Ga3Cu4PtLa2 [#115] by DFT-r2SCAN → absorption of a small sphere in water (400 to 700 nm) 24 μm²/μm³, absorption of a small sphere in water (700 to 1350 nm) 5.0 μm²/μm³